DFT results

| crystal | space group | case | theory | specific surface energy [J/m2] |
|---|---|---|---|---|
| MgCd2S3 | No. 36 | (3 1 0) facet | r²SCAN | 0.49 |
| AgCu2AsSe4 | No. 121 | (1 1 2) facet | r2SCAN+rVV10 | 0.46 |
| Zr2Ge | No. 140 | (3 1 2) facet | LDA | 2.18 |
| ZrTaNi6 | Pmma | (011) surface, no spin | r²SCAN | 2.32 |
| Ag16ScB15Se32 | I-4 | (102) surface | r²SCAN | 0.26 |
| SrPd5Sn3 | No. 63 | (0 0 1) facet | RPBE | 0.76 |
| half-Heusler MgCuSb | No. 216 | (1 1 0) facet | r²SCAN | 0.83 |
| Zr6As2O | No. 12 | (1 0 0) facet | r²SCAN | 1.78 |
| Na3CuF6 | No. 148 | (21-34) facet | r2SCAN+U+rVV10 | 0.69 |
| CuCdInSe3 | No. 122 | (1 0 5) facet | r2SCAN+rVV10 | 0.56 |
| Mn2Co3Al | No. 65 | (0 0 1) facet | r²SCAN | 2.27 |
| CsCl-type IrAl | - | (2 1 1) facet | GGA-PBEsol | 2.41 |